First-principles data

PET-OMAD-S (machine-learned potential) predicts that Mo2Ni (I4/mcm, No. 140) (ε_biax = +0.8% in the (001) plane) has a strain energy per atom of 2.088 meV atom⁻¹ and a mean in-plane stress σ_∥ (positive = tensile) of 3.031 GPa.
PET-OMat-S (machine-learned potential) predicts that Nb10Ta (C2/m, No. 12) (under biaxial strain of +1.5% in the (001) plane, other dimensions fixed) has a strain energy per atom of 9.279 meV atom⁻¹ and a mean in-plane stress σ_∥ (positive = tensile) of 5.087 GPa.
DFT (PBEsol) predicts that CdPb2S5Sn2 (R-3m, No. 166) (ε_biax = +0.5% in the (0001) plane) has a strain energy per atom of 0.202 meV atom⁻¹ and a mean in-plane stress σ_∥ (positive = tensile) of 0.444 GPa.
DFT (PBEsol) gives Ag2F4O2Ru (C2/m, No. 12) (ε_biax = -2% in the (010) plane) (remark: doubtful: it relaxed to a cell whose proportions differ from the given one's by over 8%) a strain energy per atom of 1.252 meV atom⁻¹ and a mean in-plane stress σ_∥ (positive = tensile) of -0.317 GPa.